Simulation summary

Formula & Symmetry & Method & Result \\
\hline
Ba3AlAs3 & Pnma & r²SCAN+rVV10 & hole effective mass along the b axis 0.53 m0; hole effective mass along the c axis 1.8 m0; hole effective mass along the a axis 6.5 m0 \\
Rb$_2$KGaCl$_6$ & #164 & r²SCAN+rVV10 & hole effective mass in the ab plane 2.0 m0 \\
VOF & #40 & r²SCAN+U & hole effective mass along the a axis 1.9 m0; hole effective mass along the c axis 3.3 m0; hole effective mass along the b axis 6.2 m0 \\
monoclinic Na2SrPuSe4 & P2/m, monoclinic & r²SCAN+rVV10 & hole effective mass along the b axis 1.2 m0; effective hole mass along a direction tilted 8° from the c axis 3.2 m0; hole effective mass at 8° from the a* axis 7.9 m0 \\
Sr$_2$AuP & #160 & r²SCAN+rVV10 & hole effective mass in the ab plane 4.0 m0; hole effective mass along the c axis 12 m0 \\
RbK2AgBr4 & Cmcm & r²SCAN+rVV10 & hole effective mass along the c axis 1.6 m0; hole effective mass along the a axis 3.2 m0; hole effective mass along the b axis 17 m0 \\
Tl$_2$(SeH)I & #11 & r²SCAN+rVV10 & hole effective mass along the b axis 0.36 m0; effective hole mass along a direction tilted 6° from the c axis 0.47 m0; hole effective mass at 6° from the a* axis 1.8 m0 \\
LiPbYF$_6$ & #163 & DFT-r2SCAN & hole effective mass in the ab plane 2.1 m0; hole effective mass along the c axis 1.1 m0 \\
C$_{24}$H$_{27}$NO$_6$ & #1 & r²SCAN+rVV10 & hole effective mass along the a axis 1.4 m0 \\
C$_{18}$H$_{10}$FeN$_6$Pd & #58 & r²SCAN+rVV10 & hole effective mass along the c axis 2.5 m0; hole effective mass along the a axis 2.9 m0 \\
AcCoN$_3$ & #12 & DFT-r2SCAN & hole effective mass m$_h$* at 2° from [100] 1.1 m0; hole effective mass along the b axis 15 m0; hole eff. mass (2° from ab-plane normal) 18 m0 \\
RbTiCl$_4$ & #15 & r²SCAN+U+rVV10 & effective hole mass along a direction tilted 7° from the c axis 1.7 m0; hole effective mass along the b axis 9.4 m0; hole effective mass at 7° from the a* axis 10 m0 \\
Ga(SO4)(OH) & C2/c & DFT-r2SCAN & hole effective mass at 3° from the a* axis 1.7 m0; effective hole mass along a direction tilted 3° from the c axis 3.5 m0; hole effective mass along the b axis 3.7 m0 \\
RbGeIBr$_2$ & #11 & r²SCAN+rVV10 & hole effective mass m$_h$* at 13° from [100] 3.0 m0; hole effective mass along the b axis 4.2 m0; hole eff. mass (13° from ab-plane normal) 9.4 m0 \\
K$_2$BaCdBr$_6$ & #146 & r²SCAN+rVV10 & hole effective mass in the ab plane 10 m0; hole effective mass along the c axis 5.6 m0 \\
NaGaSn$_2$Br$_6$ & #146 & r²SCAN+rVV10 & hole effective mass in the ab plane 0.59 m0; hole effective mass along the c axis 1.7 m0 \\
C$_{25}$H$_{35}$NO$_4$ & #1 & r²SCAN+rVV10 & m$_h$* (2° from b) 3.0 m0; hole effective mass at 18° from the a* axis 16 m0 \\
BaBiBO4 & P21/m & DFT-r2SCAN & hole effective mass m$_h$* at 11° from [100] 1.5 m0; hole effective mass along the b axis 5.2 m0; hole eff. mass (11° from ab-plane normal) 11 m0 \\
Fe2SiS4 & Pnma & DFT-r2SCAN & hole effective mass along the b axis 6.1 m0; hole effective mass along the c axis 6.2 m0; hole effective mass along the a axis 17 m0 \\
KIn$_2$F$_8$ & #12 & DFT-r2SCAN & hole effective mass along the b axis 2.2 m0; hole effective mass along the a axis 14 m0 \\
WMo$_2$Cl$_{12}$ & #162 & r²SCAN+U+rVV10 & hole effective mass in the ab plane 6.6 m0; hole effective mass along the c axis 12 m0 \\
kesterite Ag$_2$ZnSiSe$_4$ & - & DFT-r2SCAN & hole effective mass in the ab plane 1.0 m0; hole effective mass along the c axis 1.4 m0 \\
CsPb$_2$PuBr$_8$ & #10 & r²SCAN+rVV10 & effective hole mass along a direction tilted 16° from the c axis 44 m0 \\
BaLuGe$_4$N$_7$ & #186 & DFT-r2SCAN & hole effective mass in the ab plane 7.8 m0; hole effective mass along the c axis 0.99 m0 \\